Calculated properties

ZrWMo<sub>2</sub>N<sub>4</sub> in P2/m (+2% (010) biaxial strain) was studied in LDA (VWN), where its DOS near E<sub>F</sub> (about ±0.2 eV) equals 0.469 states/eV per atom.